Sc₄RhIr₂Ga intermetallic [R3̄m] | r2SCAN | formation enthalpy -0.99 eV per atom
CaIrGeSi2 [I4mm] | r2SCAN | orbital-resolved DOS at EF for Ca 3d (eV⁻¹ per Ca atom) 0.22 | orbital-resolved DOS at EF for Ir 5d (eV⁻¹ per Ir atom) 0.36 | orbital-resolved DOS at EF for Ge 4s (eV⁻¹ per Ge atom) 0.029 | orbital-resolved DOS at EF for Ge 4p (eV⁻¹ per Ge atom) 0.30 | orbital-resolved DOS at EF for Si 3p (eV⁻¹ per Si atom) 0.25
strontium manganese platinum germanide (Sr₂MnPt₄Ge₃) [P4̄m2] | r2SCAN | magnetization M 0.00 μ_B/atom
potassium lead cobalt chloride (K₂PbCoCl₆) [P1̄] | r²SCAN+U+rVV10 | Co-site μ_spin magnitude (incl. SOC) 2.67 Bohr magnetons
CaAg2GeF8 [P2/m] | HSE06 | computed energy band gap 3.68 eV
ZrTaCu intermetallic [P4/nmm] | r2SCAN | bulk modulus K 143 GPa
lithium actinium hafnium nitride (LiAcHf₂N₄) [Cmcm] | r2SCAN | electron DOS effective mass 0.40 m_e | CB effective density of states at 300 K 6.3e+18 cm⁻³ | spacing of the two lowest CBs 0.77 eV | mh* 1.0 m_e | DOS effective mass m*_DOS (holes) 1.8 m_e | Nv at 300 K 5.8e+19 cm⁻³
SrY₃Mg₄ intermetallic [P4/mmm] | r2SCAN | optical absorption per unit volume of a small spherical particle in water between 400 and 700 nm 25 μm²/μm³ | optical absorption per unit volume of a small spherical particle in water between 700 and 1350 nm 7.8 μm²/μm³
cesium osmium oxide (Cs₅OsO₆) [C2/m] | r2SCAN | Os-site μ_spin magnitude (incl. SOC) 0.38 Bohr magnetons
Ag3AuIn8 [Pm-3m] | r2SCAN | formation enthalpy -0.12 eV per atom
Sc₆Bi₂Sb₃Te [C2/m] | r²SCAN+rVV10 | unscreened Drude ħω_p 3.10 eV | minimum unscreened ħω_p over polarizations 3.00 eV | lowest plasmon excitation energy 15.76 eV | total solar absorptance of an opaque surface 57 % | light transmittance τv of a 10 nm layer 29 % | width of the hyperbolic region 0.00 eV
NiBi₃ intermetallic [Pnma] | r²SCAN+rVV10 | orbital-resolved DOS at EF for Ni 3d (eV⁻¹ per Ni atom) 0.47 | orbital-resolved DOS at EF for Bi 6s (eV⁻¹ per Bi atom) 0.029 | orbital-resolved DOS at EF for Bi 6p (eV⁻¹ per Bi atom) 0.40
LiOH·H2O [C2/m] | r²SCAN+rVV10 | C46 6.0 GPa
BaRhZnIn2 [P4/mmm] | r2SCAN | absorptive part of the interband relative permittivity at 0.5 eV 4.7 | absorptive part of the interband relative permittivity at 0.75 eV 6.0 | absorptive part of the interband relative permittivity at 1 eV 11 | absorptive part of the interband relative permittivity at 1.25 eV 16 | absorptive part of the interband relative permittivity at 1.5 eV 19 | absorptive part of the interband relative permittivity at 2 eV 17
lanthanum silver oxide (LaAgO₂) [P6₃/mmc] | r2SCAN | occupation n_4d per Ag atom 9.7 | occupied Ag 4d band center relative to the valence band maximum -2.36 eV | occupation n_5d per La atom 1.2 | occupied La 5d band center relative to the valence band maximum -2.13 eV | occupation n_4f per La atom 0.2 | occupied La 4f band center relative to the valence band maximum -1.07 eV
cesium lead magnesium bromide (Cs₃Pb₂MgBr₉) [P3̄m1] | r²SCAN with spin–orbit coupling | spin-orbit-induced spin splitting in the valence band 0.00 meV | linear spin-splitting coefficient for holes 0.00 eV Å | conduction-band spin splitting 0.00 meV | k-linear conduction-band spin-splitting coefficient 0.00 eV Å
manganese fluoride (MnF₃) [Pbam] | r²SCAN+U | spontaneous magnetization 0.83 T
manganese gold nitride (Mn₇AuN₂) [P4/mmm] | r2SCAN | Au magnetic moment 0.09 Bohr magnetons | N magnetic moment -0.07 Bohr magnetons
ScMgAgAl [F-43m] | r2SCAN | first-neighbor distance r(Mg–Ag) 2.91 Å | first-neighbor distance r(Sc–Ag) 2.91 Å | first-neighbor distance r(Sc–Al) 2.91 Å
dysprosium cobalt boride (DyCo₃B₂) [P6/mmm] | r2SCAN | first-neighbor distance r(Co–B) 2.06 Å | first-neighbor distance r(Dy–B) 2.90 Å
YPd₄CuSn₂ intermetallic [R3̄m] | r2SCAN | R at λ = 450 nm 42 % | R at λ = 550 nm 43 % | R at λ = 633 nm 56 % | R at λ = 650 nm 59 %
potassium americium sulfide (KAmS₂) [R3̄m] | r²SCAN+rVV10 | orbital-resolved DOS at EF for Am 6d (eV⁻¹ per Am atom) 0.046 | orbital-resolved DOS at EF for Am 5f (eV⁻¹ per Am atom) 1.73 | orbital-resolved DOS at EF for S 3p (eV⁻¹ per S atom) 0.24
Ag₂Ni₂AsO₆ [C2/m] | r²SCAN+U | average Bader volume per Ag atom 19.7 Å3 | average Bader volume per Ni atom 8.5 Å3 | average Bader volume per As atom 5.9 Å3 | average Bader volume per O atom 11.7 Å3
lithium cerium uranium fluoride (Li₂CeUF₈) [I4̄] | r²SCAN+U | hull distance 39 meV per atom | density ρ 5.56 g/cm3
C₆H₄N₂O₅ [P2₁2₁2₁] | r²SCAN+rVV10 | occupation n_2p per N atom 2.2 | occupied N 2p band center relative to the valence band maximum -7.29 eV
scandium zirconium titanium nitride (Sc₃ZrTi₂N₆) [C2/m] | r2SCAN | light transmittance τv of a 10 nm layer 75 % | width of the hyperbolic region 0.00 eV | mean interband ε″ (800–2500 nm) 4.1
CuAgGa intermetallic [P4/nmm] | r2SCAN | computed energy band gap 0.00 eV
C₈H₁₄CaN₄O₈S₂ [P1̄] | r²SCAN+rVV10 | EFG Vzz (Ca) -0.57 ×10²¹ V/m² | asymmetry parameter η of the Ca EFG tensor 0.86 | magnitude of e²qQ/h at the Ca site 0.562 MHz | highest Ca NQR frequency 0.111 MHz
francium nickel iodide (FrNiI₃) [P6₃/mmc] | r²SCAN+U+rVV10 | hull distance 0.0 meV per atom | density ρ 5.82 g/cm3 | ΔHf (incl. SOC) -0.861 eV per atom
barium samarium telluride (BaSm₂Te₄) [Pnma] | r²SCAN+rVV10 | average Bader volume per Ba atom 28.8 Å3 | average Bader volume per Sm atom 20.1 Å3 | average Bader volume per Te atom 46.7 Å3
CaLaIr2Al [Imm2] | r2SCAN | bulk modulus K 101 GPa
La₃Te₂S [C2/m] | HSE06 | computed energy band gap 0.00 eV